First-principles data

At the r2SCAN+rVV10 level, Cs2TlMgCl5 (space group Immm) shows a number of 5p electrons per cesium atom in filled states of 6.0, a normalized first moment of the occupied Cs 5p projected density of states about the VBM of -6.35 eV, a number of 6s electrons per thallium atom in filled states of 2.0, a normalized first moment of the occupied Tl 6s projected density of states about the VBM of -2.87 eV, a number of 6p electrons per thallium atom in filled states of 0.6 and a number of 3p electrons per chlorine atom in filled states of 5.7.

At the DFT (r2SCAN) level, Cu2EuBaTe2F2 (space group P4mm) shows a volume per atom of 22 Å³ per atom.

At the DFT (r2SCAN) level, Mg2ZnIn3 (space group Cm) shows an elastic modulus c46 of -3.4 GPa.

At the DFT (r2SCAN) level, Re6IrPd (space group P-6m2) shows a worst-axis ρ_0λ of 12.5 ×10⁻¹⁶ Ω m².